Calculated properties

r2SCAN+D3(BJ) gives a Li$_\text{i}$ (q = 0) center in trigonal ordered HfSSe$_{0.5}$Te$_{0.5}$ (space group #156) (24-atom cell, μ$_i$ = μ$_i$(pure element)) an energy of formation of -1.40 eV.